At the DFT-PBEsol level, fluorine diffusion along the Σ9 (114)[1-10] symmetric tilt grain boundary in bcc W (remark: the same calculation in r2SCAN missed its lab check) shows an energy barrier for interstitial fluorine migration parallel to [1-10] of 0.87 eV and an energy barrier for interstitial fluorine migration parallel to [22-1] of 3.86 eV.